We ran r2SCAN+SOC on a substitutional Cd impurity at the Ga site (next to 6 Co and 2 Fe) in FeCo5Ga6 (C2/m, No. 12) (1 of 12 replaced) and found that its DOS within ~0.4 eV of E_F is 0.427 states/eV per atom. When a substitutional W impurity at the Sc site in Y2Sc2In2O (I4/mmm, No. 139) (25% W doping) is calculated with PBEsol (remark: doubtful: the average over energy may be far from the value at the Fermi level itself, and can even change the other way), the DOS within ~0.4 eV of E_F is 0.631 states/eV per atom.